r2SCAN+D3(BJ) gives C$_8$H$_6$N$_2$O$_2$Te$_4$ (No. 2) (external pressure of 2 GPa) an average DOS within approximately ±0.4 eV of the Fermi level of 0.062 states/eV per atom.
DFT-r2SCAN predicts that PtPd$_2$Al (No. 123) (with the lattice vectors of PtPd$_2$In) has an average nearest-neighbor distance of 2.825 Å and an Al-site bond length averaged over the 12 nearest neighbours of 2.835 Å.
vdW-DF3-opt2 gives SbB$_2$N$_3$ (No. 176) an average DOS within approximately ±0.4 eV of the Fermi level of 0.490 states/eV per atom.
DFT-r2SCAN gives Pb$_3$WO$_6$ (No. 225) a computed E$_g$ (direct) of 0.770 eV.